{"formula": "monoclinic HfO2", "sg": "P21/c", "case": "Ba on Hf's site next to S on O's site, charge -2, on the O site with 3 Hf at 2.04 to 2.14 Å, atom: Ba with 6 O at 2.37 to 2.67 Å and 1 S at 2.87 Å, part of the defect", "xc": "HSE06 ΔSCF on r2SCAN geometries", "remark": "such values missed their lab check, which had only other elements", "core-level Ba 3d binding-energy shift (relative to Ba on Hf's site at charge -2) [eV]": 0.09}